V₂Zn (P2₁/m, #11) was studied in r²SCAN, where its Zn–Zn nearest-neighbor distance equals 2.49 Å and its V–V nearest-neighbor distance equals 2.50 Å.
Within r²SCAN, MgZn5Ga2 (Immm) is found to have a magnitude of e²qQ/h at the Ga site of 15.4 MHz and a highest NQR transition frequency for Ga of 8.39 MHz.
Within r²SCAN, BiZrO₄ (P1̄, #2) is found to have an electron effective mass of 1.10 m_e.
Within r²SCAN, SrCCl (C2/m, #12) is found to have an energy above the hull (EAH) of 64 meV atom⁻¹, an E_coh per atom of 5.04 eV/atom and a calculated density of 3.15 g/cc.
Within r²SCAN, La₃NiSn (P6₃/mmc, #194) is found to have an ε_2^inter(0.5 eV) of 64, an ε_2^inter(0.75 eV) of 49, an ε_2^inter(1 eV) of 25, an ε_2^inter(1.25 eV) of 22, an ε_2^inter(1.5 eV) of 26 and an ε_2^inter(2 eV) of 22.
Ag₃Zn₂Ga₄ (P3m1, #156) was studied in r²SCAN, where its occupation n_4p per Ga atom equals 2.2 and its E_F-referenced center of mass of the occupied Ga 4p partial DOS equals -4.22 eV.
La₃Mg₄Sn₄ (Immm, #71) was studied in r²SCAN, where its average Bader charge of La equals 1.34 e, its average Bader charge of Mg equals 1.43 e and its average Bader charge of Sn equals -2.44 e.
Within r2SCAN+rVV10, Ce(HSeO₃)(SeO₃) (Pca2₁, #29) is found to have a magnetic moment of 0.1 μ_B/atom.